CuCo4 (#87) by r2SCAN+rVV10 => DOS near EF (about ±0.2 eV) 0.773 states/eV per atom, spin polarization near the Fermi level -67.03 %, maximum local spin moment 1.926 μB